DFT results

crystal & symmetry & case & method & remark & surface energy [J/m2] \\
\hline
orthorhombic LaRhSi$_2$(0 0 1) surface & Cmcm & film thickness 4.2 Å & rev-vdW-DF2 & doubtful: it includes the strain energy of another functional's geometry & 1.48 \\
tetragonal IrNiSn$_4$(1 0 1) surface & P4/mmm & film thickness 10.9 Å & BEEF-vdW & doubtful: it includes the strain energy of another functional's geometry & 0.57 \\
monoclinic W$_3$Al$_8$(1 0 0) surface & C2/m & film thickness 4.5 Å & PET-MAD-S 1.6 (machine-learned potential) & - & 2.14 \\
Sc2SbSe & P-6m2 & (11-20) surface, 9.8 Å film & HSE06 & doubtful: it includes the strain energy of another functional's geometry & 0.93 \\